According to r2SCAN, the (111) surface of IrPd12Pt12Cu7 in P4/mmm has an adsorption energy of NH3 calculated with the r²SCAN functional of -1.58 eV and a H2O adsorption energy minus NH3 adsorption energy with the r2SCAN meta-GGA functional of 0.83 eV.